Calculated properties

| crystal | symmetry | theory | net spin moment [μB/atom] |
|---|---|---|---|
| Fe2MnNi5 | Pmmm | GGA-PBE | 1.53 |